Simulation summary

Calculations on orthorhombic calcium iridium silicide (CaIrSi₂) in Cmcm with r2SCAN yield an enthalpy of formation of -0.80 eV atom⁻¹. Calculations on rhombohedral chromium molybdenum fluoride (CrMoF₆) in R-3 with r2SCAN+U yield an enthalpy of formation of -2.92 eV atom⁻¹. Calculations on rhombohedral Al₁₆Sb₁₅AsO₄₈ in R3 with optB86b-vdW yield an enthalpy of formation of -2.31 eV atom⁻¹. With r2SCAN, we obtain for double perovskite UZnSr₂O₆ an enthalpy of formation of -3.01 eV atom⁻¹. With r2SCAN+rVV10, we obtain for triclinic MgC₂₀N₂F₂₈ in P-1 an enthalpy of formation of -1.22 eV atom⁻¹. Calculations on pyrochlore Sn₂Lu₂O₇ with HSE06 yield an enthalpy of formation of -2.61 eV atom⁻¹. Calculations on orthorhombic calcium gold silicide (CaAu₂Si) in Cmcm with r2SCAN yield an enthalpy of formation of -0.59 eV atom⁻¹. Calculations on cubic indium gallium aluminum nitride (InGa₁₂Al₃N₁₆) in I-43m with r2SCAN yield an enthalpy of formation of -0.78 eV atom⁻¹. With r2SCAN, we obtain for HgIn2O4 in Fd-3m an enthalpy of formation of -1.42 eV atom⁻¹. Calculations on monoclinic Pd₈Ge₂P in C2/m with r2SCAN yield an enthalpy of formation of -0.47 eV atom⁻¹. With r2SCAN, we obtain for triclinic Sc₂₄NiSe₂₄S₂₃ in P1 an enthalpy of formation of -1.66 eV atom⁻¹. Calculations on triclinic V₆ZrBiSr₄O₂₂ in P1 with r2SCAN yield an enthalpy of formation of -2.87 eV atom⁻¹.